Calculations on hexagonal Cd₂Hf [P6₃/mmc, #194] with GGA-PBEsol yield an electronic density of states near the Fermi level (within about 0.4 eV) of 0.957 states/eV per atom.

Calculations on monoclinic W₂HfN₃ [P2/m, #10] (2.5 GPa) with GGA-PBEsol yield an electronic density of states near the Fermi level (within about 0.4 eV) of 0.508 states/eV per atom.

Calculations on tetragonal Al₈Ni₄Co₃Rh [P4/mmm, #123] with r²SCAN yield an electronic density of states near the Fermi level (within about 0.4 eV) of 0.498 states/eV per atom.

Calculations on monoclinic Zr₂HfN₃ [Cm, #8] ([001] axis strained uniaxially by +2.4%) with optB86b-vdW yield an electronic density of states near the Fermi level (within about 0.4 eV) of 0.268 states/eV per atom.

With r2SCAN+SOC, we obtain for monoclinic Sn₅Si₇ [Cm, #8] (+1% equibiaxial strain in (001)) an electronic density of states near the Fermi level (within about 0.4 eV) of 0.057 states/eV per atom.

Calculations on hexagonal AlHf₄N₃ [P6₃/mmc, #194] with LDA yield an electronic density of states near the Fermi level (within about 0.4 eV) of 0.241 states/eV per atom.

Calculations on trigonal Al₂W₃Hf₃C₄ [P3m1, #156] with optB86b-vdW yield an electronic density of states near the Fermi level (within about 0.4 eV) of 0.411 states/eV per atom.

With AM05, we obtain for rhombohedral Ti₄Hf₃N₇ [R3̄m, #166] (8 GPa) an electronic density of states near the Fermi level (within about 0.4 eV) of 0.359 states/eV per atom.

Calculations on VCoSi [Pnma] (+1% biaxial strain in the (001) plane) with LDA yield an electronic density of states near the Fermi level (within about 0.4 eV) of 0.821 states/eV per atom.

With r²SCAN, we obtain for hexagonal AgMg₁₄Sb [P6̄m2, #187] an electronic density of states near the Fermi level (within about 0.4 eV) of 0.347 states/eV per atom.

With GGA-PBEsol, we obtain for CdMnSe2 [R-3m] an electronic density of states near the Fermi level (within about 0.4 eV) of 0.204 states/eV per atom and a maximum site-projected spin moment of 4.182 μ_B.

Calculations on monoclinic Ni₆Pd₃Fe₂Mn [Pm, #6] (ε = +1.5% along [001], all other strain components zero) with GGA-PBEsol yield an electronic density of states near the Fermi level (within about 0.4 eV) of 0.786 states/eV per atom, a near-EF spin polarization of -41.95 %, a maximum site-projected spin moment of 3.469 μ_B, an E_strain of 2.656 meV/atom and a uniaxial stress σ (positive in tension) of 4.633 GPa.

With SCAN, we obtain for monoclinic Ni₄Pt₃IrSi₈ [Pm, #6] (ε = +1.6% along [100], all other strain components zero) an electronic density of states near the Fermi level (within about 0.4 eV) of 0.263 states/eV per atom.

With GGA-PBEsol, we obtain for orthorhombic Nb₂TaC₃ [Cmmm, #65] (fixed TaNb₂N₃ cell) an electronic density of states near the Fermi level (within about 0.4 eV) of 0.317 states/eV per atom.

Calculations on monoclinic GaMo₄Se₄S₄ [Cm, #8] ([001] axis strained uniaxially by -0.75%) with GGA-PBEsol (remark: doubtful) yield an electronic density of states near the Fermi level (within about 0.4 eV) of 0.325 states/eV per atom and a near-EF spin polarization of -16.40 %.

Calculations on hexagonal Mn₂Hf [P6₃/mmc, #194] (+2% equibiaxial strain in (112̄0)) with PBEsol+SOC yield an electronic density of states near the Fermi level (within about 0.4 eV) of 1.239 states/eV per atom.